Computed values

compound & symmetry & case & theory & remark & result & measured \\
\hline
Pb$_{3}$ZrTi$_{2}$O$_{9}$ & Pmm2 & - & MACE-MPA-0 (machine-learned potential) & doubtful: it relaxed to a cell whose proportions differ from the given one's by over 8% & atomic volume 14.8 Å3/atom & - \\
xifengite (Fe$_{5}$Si$_{3}$) & - & -1.2% (0001) biaxial strain & DFT-PBEsol & - & theoretical energy band gap 0.00 eV & unstrained Fe5Si3 (P63/mcm): band gap = 0 eV (metallic, no gap) \\
Co$_{2}$PdNiGe$_{4}$ & Pm & -1% strain applied along the [010] axis & PET-OMat-S (machine-learned potential) & - & E$_{strained}$ − E$_{unstrained}$ 0.220 meV atom⁻¹; uniaxial normal stress (compression negative) -0.500 GPa & - \\
trigonal Cs$_{3}$Sb$_{2}$Br$_{9}$ & P$\bar{3}$m1 & - & PET-OMat-S (machine-learned potential) & - & E$_{f}$ -1.35 eV per atom & - \\